DFT-PBEsol predicts that CdSbP (#5) (+1.5% uniaxial strain along [100], other dimensions held) (remark: without LO-TO splitting) has a maximum zone-center phonon frequency (no LO-TO splitting) of 415 cm-1. DFT-r2SCAN predicts that BaVF6 (#166) (remark: doubtful) has a direction-averaged hole mass mh (harmonic mean) of 8.397 m_e. BLYP predicts that V3Ni2 (#139) (-1% uniaxial strain along [001]) has a N(E) within ~0.2 eV of EF of 1.038 states/eV per atom, a strain energy per atom of 1.109 meV/atom and a uniaxial stress (+ tensile, − compressive) of -2.461 GPa. Hartree-Fock predicts that Zn3V2O8 (#2) (at 10 GPa) (remark: without LO-TO splitting) has a maximum zone-center phonon frequency (no LO-TO splitting) of 1054 cm-1.